DFT results

| compound | system | method | remark | initial-state O 1s binding energy relative to the average for oxygen in the defect-free film [eV] | initial-state contribution to the O 1s binding energy shift, referenced to the same atom with no defect present [eV] |
|---|---|---|---|---|---|
| amorphous InGaZnO4 with a low mass density of 4.75 g cm⁻³ | O atom (bonded to 1 Ga and 2 Zn; 3.62 Å from the defect) at interstitial H (charge -1; as H on metal; nearest metals Zn at 1.6 Å, In at 2.5 Å, Zn at 2.7 Å, Zn at 3.0 Å and In at 3.1 Å) | DFT-r2SCAN | not checked against measurements; a learned potential made the glass; usually not the lowest form at this charge; includes a lasting rearrangement of the glass; without the cell's charged background, about 0.2 eV higher per unit of positive charge; with the core hole its sign may differ | -0.20 | -0.02 |